Simulation summary

gaseous HN3, name: hydrazoic acid by r²SCAN-D4//ωB97X-D3(BJ) (remark: this method's mean absolute error is over its lab check's limit) → vertical ionisation energy (VIE) 10.73 eV
a-InGaZnO (In:Ga:Zn = 5:1:6), O atom (bonded to 3 In and 1 Ga; 3.90 Å from the defect) at an O vacancy holding one H (charge +1; as H on metal; the missing O was bonded to 2 In and 2 Zn; nearest metals Zn at 2.2 Å, In at 2.2 Å, Zn at 2.6 Å, Zn at 2.6 Å and In at 2.7 Å) by r²SCAN (remark: such values missed their lab check; a learned potential made the glass) → ¹⁷O C_Q 2.11 MHz, quadrupolar asymmetry 0.74
quartz (silicon(IV) oxide) (space group P3221), C interstitial defect (C_i), charge +1, spin 1/2, about C1 symmetry, nucleus: O with 2 Si at 1.58 to 1.64 Å, 3.87 Å from the atom with the most spin by HSE (remark: a lower, rearranged state exists) → smallest-magnitude principal value of the ¹⁷O hyperfine tensor -6.87 MHz, oxygen-17 hyperfine interaction tensor eigenvalue with the middle absolute value -7.07 MHz, largest-magnitude principal value of the ¹⁷O hyperfine tensor -21.0 MHz, core contribution to the ¹⁷O Fermi contact term 3.48 MHz
perovskite superlattice with SrTiO3 and SrZrO3 layered parallel to the (111) plane, (m, n) = (1, 3) cation planes, stress σ = 0, SG P21/c, pc axes a ≤ b ≤ c by LDA (remark: not checked against measurements) → unit-cell edge length a 3.998 angstrom, b 4.012 angstrom, c lattice parameter 4.012 angstrom, volume per formula unit 64.35 Å^3, ⟨B–X–B⟩ angle (B = octahedral cation, X = bridging anion) 157.2 deg, max(abs(α − 90°), abs(β − 90°), abs(γ − 90°)) 0.2 deg
single Ru adatom on monolayer MoS2 under 1.5% of biaxial tension by rev-vdW-DF2 (remark: the same calculation in r2SCAN+rVV10 missed its lab check on metal adatoms) → adsorption energy relative to the free atom (negative = bound) -3.260 eV
Si (elemental silicon), Cr interstitial defect (Cr_i), charge +1, spin 5/2, about Td symmetry, nucleus: Cr with 10 Si at 2.47 to 2.76 Å, part of the defect and with the most spin by HSE (remark: transition-metal guests' couplings missed their lab check; the orbital term is left out, and may be large) → smallest-magnitude principal value of the ⁵³Cr hyperfine tensor 17.8 MHz, middle ⁵³Cr hyperfine tensor eigenvalue (ordered by absolute value) 17.8 MHz, ⁵³Cr A-tensor principal component of largest magnitude 17.8 MHz, core spin-polarisation contribution to the ⁵³Cr Fermi contact term 42.5 MHz
Pca2₁ Hf0.5Zr0.5O2 with 6.25% Y on cation sites, compensated by vacancies on 1.56% of O sites, (001) film, equibiaxial strain -2%, one SQS realization, cell contents Hf15Zr15Y2O63 by r²SCAN+rVV10 → effective coordination number of oxygen 3.4, average bond length of O 2.124 angstrom
clean Ge(001)-(2×1) under −3.0% biaxial strain, reaction BH3(g) → BH2* + H* (dissociative adsorption) at the two atoms of one dimer (bare Ge and bare Ge), 2.41 nm² surface cell by RPBE//r²SCAN+rVV10 (remark: not checked against measurements; other bonds change too) → E(product) − E(separated reactants) -0.79 eV
amorphous HfO2 with 6.7 OH/nm², reaction O-H* + MoO2Cl2 → O-MoO2Cl* + HCl at a full inhibitor layer of butanethiol (bound by BuSH + OH* → C4H9S* + H2O; 3.3 per nm²), less one molecule per cell,, cell footprint 1.19 nm², gas pressure set to 10 Pa by transition-state theory on optB88-vdW//r²SCAN+rVV10 (remark: not checked against measurements; one patch of a glass that a learned potential made; with estimated vibrations) → activation energy of the reaction from the adsorbed state, from the local Arrhenius slope at 400 °C 0.62 eV, base-10 logarithm of the unimolecular rate constant from the adsorbed state in s⁻¹ at 400 °C 8.6, lg(k_rev/s⁻¹), T = 400 °C 10.3, Arrhenius desorption energy E_des of the gaseous product, T = 400 °C 0.39 eV, log10 of the first-order rate constant for desorption of the gaseous product in s⁻¹ at 400 °C 12.8, log10 of the probability of reaction per gas-surface collision at 400 °C -0.8
amorphous-phase Si2N2O, reaction Si-O + HBr → Si-Br + H-O of one molecule with one Si-O bond, attack at the Si of one SiO1N3 unit, 1.64 Å bond taken as typical, leaving O shared by 2 Si with a bridging angle of 126° by r²SCAN on r²SCAN+rVV10 geometries (remark: barely checked against measurements; a learned potential made the glass; probably about 0.2 eV too low, to judge by coupled cluster on molecules; the highest of 2 saddles) → transition-state energy relative to the gas-phase molecule and pristine glass 3.62 eV, activation energy relative to the molecule's lowest-energy state next to the bond 2.94 eV
addition channel of the gas-phase WOF4 + HI reaction leading to W(OH)F4I by r²SCAN-D4//ωB97X-D3(BJ) (remark: not checked against measurements) → enthalpy change from reactants to products at 298 K 2.8 kJ/mol
Cu2O(100) with 5.6 bridging OH/nm² (model of native copper oxide), reaction O-H* + HfCp(OMe)3 → O-Hf(OMe)3* + CpH (HfCp(OMe)3 = (cyclopentadienyl)trimethoxohafnium), 1.43 nm² supercell by r²SCAN+rVV10 (remark: this method missed its lab check on barriers) → reaction barrier from the adsorbed state 0.92 eV, ΔE‡ relative to the separated reactants -0.45 eV
the gas-phase reaction WCl5 + cyclo[OSiH2OSiH2] → W(OSiH2OSiH2Cl)Cl4, second reactant: a molecular model of a siloxane ring of two Si; surface modeled: silica by transition-state theory with Eckart tunneling on ωB97M-V//ωB97X-D3(BJ) (remark: not checked against measurements; overstated, as the saddle lies below the reactants; strong spin-orbit coupling is left out) → log10 of the per-collision reaction probability at 100 °C in the high-pressure limit 0.0, log10 of the per-collision reaction probability at 200 °C in the high-pressure limit -0.1, log10 of the per-collision reaction probability at 300 °C in the high-pressure limit -0.4, log10 of the per-collision reaction probability at 400 °C in the high-pressure limit -0.9
gas-phase reaction PCl2(OEt) → PCl2 + OEt by a collision-limit estimate on CCSD(T)//PBE0-D3(BJ) (remark: not checked against measurements) → upper limit of log10 k∞ (k∞ in s⁻¹) at 200 °C -20.9, upper limit of log10 k∞ (k∞ in s⁻¹) at 300 °C -13.8, upper limit of log10 k∞ (k∞ in s⁻¹) at 400 °C -8.8
a-InGaZnO (In:Ga:Zn = 1:2:1), Ga atom (bonded to 4 O; 3.41 Å from the defect) at an O vacancy (charge +2; the missing O was bonded to 3 Ga; nearest metals Ga at 2.5 Å, Ga at 2.7 Å, Ga at 3.3 Å, Zn at 3.3 Å and Zn at 3.4 Å) by LAK on r²SCAN geometries (remark: such values missed their lab check; a learned potential made the glass; includes a lasting rearrangement of the glass) → NQCC C_Q for Ga-71 -21.7 MHz
BuNH2 adsorbed on TiN(111), with a full layer of O in the places of the next N, and H on one O in three, coverage 1.08 per nm², reacted: C4H12N (with H from the surface, unbound) by rev-vdW-DF2 (remark: not checked against measurements; an idealized termination; other products may be lower) → energy of reactive adsorption from the gas phase, negative for exothermic adsorption -1.15 eV
SiH2* → SiH* + H* on Ru(10-15) by harmonic transition-state theory on optB88-vdW//rev-vdW-DF2 (remark: the same calculation in rev-vdW-DF2 missed its lab check on barriers) → log10 k_f(200 °C) in s⁻¹ 12.8, log10 k_f(300 °C) in s⁻¹ 12.9, log10 k_f(400 °C) in s⁻¹ 12.9, log10 of the reverse rate constant in s⁻¹ at 300 °C, per site at unit coverages 4.9
amorphous indium-zinc oxide (2:1 In:Zn), In atom (bonded to 6 O; 3.17 Å from the defect) at interstitial H (charge -1; as a hydroxyl; nearest metals Zn at 2.6 Å, In at 2.7 Å, In at 2.8 Å, Zn at 2.9 Å and In at 3.1 Å) by HSE06 on r²SCAN geometries (remark: such values missed their lab check, which had only other elements; a learned potential made the glass; it may ionize in a larger cell; metals trap two of the electrons, and in HSE06 such forms are almost never as stable as charge +1) → C_Q(¹¹⁵In) 209 MHz
clean RuAl(110), O atom (bonded to C and Si, and to Al of the surface; one of 2 alike) of intact adsorbed Si(OEt)4, areal coverage of 1.00 per square nanometer by r²SCAN on r²SCAN+rVV10 geometries (remark: at best metastable, as a reacted form is lower) → ground-state Bader charge of O -1.43 e, q_Bader(O) with the core hole (hole charge included) -0.87 e, increase in the adsorbate's Bader electron population with the core hole (an overestimate of the charge transfer) 0.55
the gas-phase reaction HfCpCl3 + Si(NH2)4 → Hf(NHSi(NH2)3)CpCl2 + HCl, second reactant: a molecular model of an amino group; surface modeled: silicon nitride by transition-state theory with Eckart tunneling on PW6B95-D3(BJ)//ωB97X-D3(BJ) (remark: not checked against measurements; the pair has a much lower bound form, so the molecule may stay on the site instead; another of the model's groups binds in the highest saddle, which may lie too low) → log₁₀[k_∞(100 °C)/(cm³ molec⁻¹ s⁻¹)] -16.4, log₁₀[k_∞(200 °C)/(cm³ molec⁻¹ s⁻¹)] -16.6, log₁₀[k_∞(300 °C)/(cm³ molec⁻¹ s⁻¹)] -16.6, log₁₀[k_∞(400 °C)/(cm³ molec⁻¹ s⁻¹)] -16.7
process SiF3(SnH3) + H2O → SiF3(OH) + SnH4 in the aqueous phase, 1 M undissociated species in pure water, implicit solvent only by PBE0-D3(BJ)/SMD//B3LYP-D4 (remark: checked against only a few measurements) → G(products) − G(reactants) at 25 °C -83.3 kJ/mol
underdense amorphous InGaZnO4 of density 4.75 g/cm³, O atom (bonded to 1 In and 2 Ga; 3.42 Å from the defect) at interstitial H (charge +1; as a hydroxyl; nearest metals Ga at 2.5 Å, Ga at 2.7 Å, In at 2.8 Å, Ga at 3.3 Å and Ga at 3.9 Å) by r²SCAN (remark: not checked against measurements; a learned potential made the glass; includes a lasting rearrangement of the glass; without the cell's charged background, about 0.2 eV higher per unit of positive charge; with the core hole its sign may differ) → initial-state O 1s core-level shift (CLS) from the mean O binding energy in the defect-free film 0.20 eV, initial-state contribution to the O 1s binding energy shift, referenced to the same atom with no defect present -0.25 eV
gaseous SbI2, name: antimony diiodide by ωB97X-D3(BJ) → energy of zero-point vibrations 0.032 eV
amorphous In-Ga-Zn oxide (In:Ga:Zn = 4:2:3), O atom (neighbours In at 2.05 Å (which has 4 O), In at 2.07 Å (6 O), In at 2.10 Å (5 O); 2.6 Å from the defect) at an O vacancy (charge 0; the missing O was bonded to 1 In, 1 Ga and 1 Zn; nearest metals Ga at 1.5 Å, Zn at 1.6 Å, In at 2.1 Å, In at 3.2 Å and In at 3.4 Å) by r²SCAN with half a core hole (remark: such values missed their lab check; a learned potential made the glass) → defect-induced shift of the same atom's O K-edge onset -0.32 eV, O K-edge NEXAFS centroid shift referenced to the same atom without the defect -0.32 eV